{"compound": "Cu3GaS4", "space_group": "No. 121", "method": "Boltzmann equation in r2SCAN", "average frequency-normalised phonon broadening at 300 K at the r2SCAN level [%]": 2.0}
{"compound": "CeHf7O16", "space_group": "No. 2", "method": "Boltzmann equation in r2SCAN", "average frequency-normalised phonon broadening at 300 K at the r2SCAN level [%]": 1.9}